{"compound": "spinel Dy2CdS4", "method": "r2SCAN+rVV10", "Pugh ratio (K/G)": 3.05, "compressional wave velocity [km/s]": 4.38, "shear wave velocity [km/s]": 2.09, "average sound velocity [km/s]": 2.35, "Θ_D [K]": 240, "minimum lattice thermal conductivity [W m-1 K-1]": 0.56}